Computed values

compound; symmetry; case; functional; remark; result
zinc- and molybdenum-codoped wurtzite AlN, with 12.5% and 4.17% of cation sites occupied, respectively; -; no applied stress, one SQS realization with cell contents Al₄₀Zn₆Mo₂N₄₈; HSE06; -; longitudinal bulk acoustic wave velocity along the c axis, open circuit 9.55 km s⁻¹
AlF₃ adsorbed on the hydroxylated α-Al₂O₃ (0001) surface (15.3 bridging OH nm⁻²); -; coverage 0.73 × 10¹⁴ cm⁻², molecular state; r2SCAN+rVV10; -; "E_def,surf 0.58 eV; E(adsorbate in adsorbed geometry) − E(relaxed free adsorbate) 0.70 eV; interaction energy (E_int) of the distorted fragments, adsorbate and surface -4.16 eV; adsorption energy contribution from nonlocal vdW correlation -0.24 eV; ZPE change on adsorption 0.04 eV; highest harmonic wavenumber of the adsorbate 837 cm⁻¹"
gaseous triisopropoxoaluminium (Al(OiPr)3); -; Al atom (bonded to 3 O), molecule in isolation; PBEsol ΔSCF on r2SCAN+rVV10 geometries; "its lab check passed, but lacked some of these elements; its calibration, in a metal, may not carry over"; Al 2p3/2 CEBE (vs. vacuum, calibrated to one measured line) 79.72 eV
gaseous GaMe3(NH3); -; name: amminetrimethylgallium; ωB97M-V//ωB97X-D3(BJ); -; E(cation//cation) − E(cation//neutral) -1.03 eV
NiAl; Pm3̄m; freestanding [100]-oriented nanowire, 1.29 nm in diameter,, 32-atom Al₁₆Ni₁₆ repeat unit, axial transport at 300 K; RPBE on rescaled r2SCAN geometries; not checked against measurements; "conductance in the ballistic limit 15.1 G₀; area-normalized ballistic conductance 0.861 ×10¹⁵ S/m²; area-normalized ballistic conductance relative to bulk 0.891; bulk-normalized conductivity (CRTA, same τ as bulk) 0.575"
α-quartz SiO2; P3221; F on O's site next to Sn on Si's site, charge 0, spin 1/2, about C1 symmetry; HSE06; -; "combined contribution of all fluorine atoms to the net spin magnetisation 0.00 electrons; combined contribution of all oxygen atoms to the net spin magnetisation 0.48 electrons; combined contribution of all silicon atoms to the net spin magnetisation 0.01 electrons; combined contribution of all tin atoms to the net spin magnetisation 0.50 electrons"
bare (001) face of TiSi₂ in the C54 structure (Strukturbericht notation); -; "reaction Ru(dmpd)2 → C14H21Ru* + H* (by C-H scission; Ru(dmpd)2 = bis(2,4-dimethylpentadienyl)ruthenium), A = 1.57 nm² per cell"; rev-vdW-DF2//r2SCAN+rVV10; "r2SCAN+rVV10 missed its lab check on barriers; a higher saddle may lie on the way; crowded by its periodic images; includes a rearrangement of the surface; other bonds change too; the adsorbed molecule has a nearly broken bond; the slab has a lower form"; barrier height measured from the adsorbed state 1.16 eV
the reaction SiHOC(CH3)(CHC(CH3)(O))* → acac* + SiH* on Mo(321); -; acac: acetylacetonate; r2SCAN+rVV10//rev-vdW-DF2; "the same calculation in rev-vdW-DF2 missed its lab check; no saddle, as the path falls straight to the products"; ΔE_max of the proposed path vs. adsorbed reactant 0.10 eV